Calculated properties

When Sc5Zr3N8 (R-3m) is calculated with anisotropic Eliashberg theory in r²SCAN, the superconducting temperature by anisotropic Eliashberg theory in r2SCAN, with any correction for spin-orbit coupling is 0.5 K.
When MgNbN2 (R-3m) is calculated with r²SCAN, with independent particles, the film's extinction coefficient k at 193 nm is 1.23, the film's refractive index n at 193 nm is 3.09 and the thickness for an optical density of 3 at 193 nm is 81 nm.
We ran DFT-PBEsol on Ti5NbC3 (C2/m) and found that its formation energy is -0.67 eV per atom.
When TaMoC (C2/m) is calculated with the bands' velocities (r²SCAN, with PBEsol's spin-orbit correction), the plasma energy in r2SCAN, with any correction for spin-orbit coupling is 4.45 eV.